{"formula": "TiIrCoGe", "sg": "I4̄m2", "xc": "PBEsol+DMFT", "largest local d moment surviving at long times in the paramagnet [μ_B]": 0.180, "largest instantaneous d-shell magnetic moment [μ_B]": 1.555, "quasiparticle mass renormalization": 1.264}
{"formula": "In₂HfN₂", "sg": "R3̄m", "xc": "M06-SX", "theoretical bandgap energy [eV]": 0.46}
{"formula": "ScPt₂Cd", "sg": "I4̄m2", "case": "using the ScPt₂In cell parameters", "xc": "r2SCAN meta-GGA", "electrical resistivity at 300 K [micro-ohm cm]": 11.7}
{"formula": "chalcopyrite copper gallium selenide", "case": "at p = 2 GPa", "experiment": "CuGaSe2 (chalcopyrite, I-42d) at ambient pressure: band gap 1.68 eV", "xc": "r²SCAN0", "theoretical bandgap energy [eV]": 2.37}